{"compound": "hexagonal CsSb4O6Br", "space_group": "P6/mmm", "method": "r2SCAN+rVV10 shifted to the HSE06 gap", "E_onset (direct absorption, α = 1/μm) [eV]": 4.10, "computed absorption onset relative to the band gap [eV]": 0.33, "E_onset (direct absorption, α = 10/μm) [eV]": 4.15, "α_dir(589 nm) [per μm]": 0.00, "limiting efficiency of a 0.5-micrometre-thick solar cell based on the direct absorption spectrum [%]": 0.0}
{"compound": "orthorhombic CsCdAuTe2", "space_group": "Cmme", "method": "r2SCAN+rVV10", "E_form [eV/atom]": -0.69}
{"compound": "triclinic C7H5KO5S", "space_group": "P-1", "method": "r2SCAN+rVV10", "n(O 2p) per atom summed over filled states": 4.8, "occupied O 2p band centre relative to the VBM [eV]": -2.82, "n(S 3p) per atom summed over filled states": 1.5, "occupied S 3p band centre relative to the VBM [eV]": -6.19}
{"compound": "Rb2OsCl6", "space_group": "I4/mmm", "method": "HSE", "computed electronic band gap [eV]": 1.52}
{"compound": "trigonal MnPdIrO6", "space_group": "P-31c", "method": "r2SCAN+U", "closest Ir–O contact distance [Å]": 1.94, "closest Pd–O contact distance [Å]": 2.00, "closest Mn–O contact distance [Å]": 2.09}
{"compound": "NiSbP", "space_group": "P21/c", "method": "r²SCAN", "zz component of the Ni electric-field-gradient tensor in its principal axis system [×10²¹ V/m²]": -0.76, "Ni quadrupolar asymmetry parameter ηQ": 0.76, "absolute value of the nuclear quadrupole coupling constant of nickel [MHz]": 2.96, "highest Ni NQR frequency [MHz]": 1.62, "zz component of the Sb electric-field-gradient tensor in its principal axis system [×10²¹ V/m²]": 7.41, "Sb quadrupolar asymmetry parameter ηQ": 0.65}
{"compound": "rhombohedral Li4SmTm3Te8", "space_group": "R-3m", "method": "r2SCAN+rVV10", "remark": "4f levels left out", "computed electronic band gap [eV]": 1.25}
{"compound": "tetragonal La2ScPd3Sn4", "space_group": "P-4m2", "method": "r²SCAN", "atomic volume [Å³/atom]": 23.7}
{"compound": "monoclinic Hf6CoIr5", "space_group": "P2/m", "method": "r²SCAN", "electronic DOS at the Fermi energy [per eV per atom]": 0.53}
{"compound": "monoclinic MnFeTe4", "space_group": "P2/m", "method": "r2SCAN+rVV10", "maximum ρλ over the transport axes [×10⁻¹⁶ Ω m²]": 20.0, "spin polarization P of the electric current [%]": 66}
{"compound": "tetragonal SrCdTc2O8", "space_group": "I-4", "method": "r²SCAN", "n(Cd 4d) per atom summed over filled states": 9.9, "occupied Cd 4d band centre relative to the VBM [eV]": -8.74, "n(Tc 4d) per atom summed over filled states": 4.4, "occupied Tc 4d band centre relative to the VBM [eV]": -6.38, "n(O 2p) per atom summed over filled states": 4.8, "occupied O 2p band centre relative to the VBM [eV]": -4.76}
{"compound": "tetragonal SrW8O24", "space_group": "I-42m", "method": "r2SCAN+U", "E_form [eV/atom]": -2.29}
{"compound": "tetragonal K2MnCl5", "space_group": "I4mm", "method": "r2SCAN+U+rVV10", "Mn local moment [μ_B]": 3.72}
{"compound": "monoclinic PdSnSe3", "space_group": "C2/m", "method": "r2SCAN+rVV10", "elastic constant C46 [GPa]": 0.6}
{"compound": "NaAlH3", "space_group": "Imm2", "method": "r²SCAN", "computed minimum direct band gap [eV]": 3.36}
{"compound": "Pd2GeSb", "space_group": "Pmc21", "method": "r²SCAN", "atomic volume [Å³/atom]": 18.5}